Computed values

Task: estimate the PBE0-D3(BJ)//ωB97X-D3(BJ) result for the gas-phase abstraction Ir(acac)3 + H → Ir(CH3C(O)CHC(CH2)O)(acac)2 + H2 (acac: acetylacetonate) (remark: the same calculation in ωB97M-V missed its lab check on activation energies).
Answer: 298 K activation enthalpy for the doublet channel measured from the separated-reactant asymptote 13.7 kJ mol⁻¹

Task: estimate the r2SCAN on r2SCAN+rVV10 geometries result for the reaction Zn-O + HF → Zn-F + H-O of one molecule with one Zn-O bond in amorphous ZnSnO3 (lowest found in a search over such bonds) (remark: the same calculation in r2SCAN+rVV10 missed its lab check on reaction energies; a learned potential made the glass; the search is unsure in glasses with a metal; the attacked bond doesn't fully break; includes a lasting rearrangement of the glass).
Answer: overall reaction energy from the free gas molecule and guest-free glass to the product (negative if downhill) -1.52 eV

Q: What does r2SCAN ΔSCF on r2SCAN+rVV10 geometries give for a surface Al atom (bonded to 6 Al, and to N of the adsorbate; 1.3 Å below the adsorbate-free surface's top heavy atom; one of 2 alike) beside reacted NF3 (split into N (on Al) and 3 × F (on Al)) on clean Al(111) (adsorption density 0.91 nm⁻²) (remark: its lab check passed, but had no case like this; other products may be lower)?
A: The Al 2p3/2 binding energy (referenced to the Fermi level, calibrated to one measured line) is 72.86 eV, the binding energy offset of the aluminum 2p3/2 photoemission peak from the substrate's own peak is 0.20 eV, the initial-state term of ΔE_B(Al 2p3/2) relative to the substrate line is 0.19 eV and the final-state component of the Al 2p3/2 CLS (referenced to the substrate line) is 0.01 eV.

Q: What does HSE06 on r2SCAN geometries give for a Zn atom (bonded to 4 O; 3.91 Å from the defect) at an O vacancy holding two H (charge +2; as one H on metal and a hydroxyl; the missing O was bonded to 4 Zn; nearest metals Zn at 1.9 Å, Zn at 1.9 Å, Zn at 2.3 Å, Zn at 2.9 Å and Zn at 3.1 Å) in amorphous GaZnO_x (Ga/Zn = 1/5) (remark: such values missed their lab check; a learned potential made the glass)?
A: The nuclear quadrupole coupling constant C_Q of ⁶⁷Zn is -29.1 MHz.

Q: What does transition-state theory on PBEsol with r2SCAN+rVV10's prefactor give for an adsorbed Ag monomer on compressively strained Cu(110) (1.5%, biaxial) (remark: not checked against measurements)?
A: The single-path hopping rate in the second most favorable direction at 25 °C is 1.4e-05 s⁻¹, the single-path hopping rate in the second most favorable direction at 100 °C is 0.042 s⁻¹, the single-path hopping rate in the second most favorable direction at 250 °C is 390 s⁻¹ and the single-path hopping rate in the second most favorable direction at 400 °C is 62000 s⁻¹.

Q: What does HSE06-D3(BJ)//r2SCAN+rVV10 give for the reaction CuCl(PMe3)2* + H* (on O) → Cu vacancy holding 1 H + CuCl(PMe3)2(g) at a top Cu atom (originally bonded to 1 O) on bare Cu2O(111) (1.24 nm² cell) (remark: not checked against measurements; a state may be metastable; its electronic state is in doubt)?
A: The E_des(etch product) is 3.54 eV.

Task: estimate the r2SCAN with HSE06 band edges result for As_O in cubic SrTiO3 (optimal growth conditions for doping, As at -0.14 eV and O at -4.27 eV on a chemical-potential scale where the pure elements are 0) (remark: not checked against measurements).
Answer: midgap formation energy 1.17 eV

Q: What does LDA give for perovskite CaTiO3 with 2 Na for Ca and 1 O vacancy in 8 formula units (lowest arrangement found, stress-free, space group P1, pseudocubic axes a ≤ b ≤ c, single domain at 0 K and fixed strain) (remark: the same calculation in r2SCAN+rVV10 missed its lab check; the perovskite cell's tilts and polarity may come from its cation order; the cell is polar, so this may be a frozen ferroelectric's response; r2SCAN+rVV10 overestimates undoped CaTiO3's permittivity)?
A: The smallest eigenvalue of the static dielectric tensor is 64.5, the intermediate principal static dielectric constant is 90.6 and the highest principal value of the static permittivity tensor is 163.